1. MgHfSe3 [Fddd], interstitial Ag: r2SCAN+rVV10 (remark: in a cell of 20 atoms, may include the filling of a band) single-atom silver binding energy in the host -1.33 eV
2. Mg₂GeTe₄ [Pnma, #62], interstitial silver atom: r2SCAN+rVV10 (remark: may include the filling of a band) single-atom silver binding energy in the host -0.70 eV
3. In₂Cr₃O₁₂ [P2₁3, #198], interstitial silver atom: r²SCAN single-atom silver binding energy in the host -0.82 eV, lattice volume expansion due to a single silver interstitial 8.7 Å3, net spin moment change of the simulation cell after inserting one silver atom 1 Bohr magnetons
4. Na₃VSe₄ [P2₁/c, #14], interstitial silver atom: r2SCAN+rVV10 single-atom silver binding energy in the host -0.37 eV, lattice volume expansion due to a single silver interstitial 12.9 Å3, net spin moment change of the simulation cell after inserting one silver atom 1 Bohr magnetons
5. CdZr3Se3S4 [R-3], interstitial Ag: r2SCAN+rVV10 (remark: may include the filling of a band) single-atom silver binding energy in the host -0.52 eV
6. PbZn6Ga8Se20 [I-4], interstitial Ag: r2SCAN+rVV10 (remark: may include the filling of a band) single-atom silver binding energy in the host -0.13 eV